Q: What does PBEsol give for the V_W[0] defect in TaWC (tantalum tungsten carbide) (No. 156) (supercell size: 27 atoms, reference: pure elements)?
A: The E_form is 3.52 eV.

Task: estimate the PBEsol result for a (10-10) film of PdAuSn2 (about 15 Å thick, with In for the outermost Sn).
Answer: E_vac − EF 4.04 eV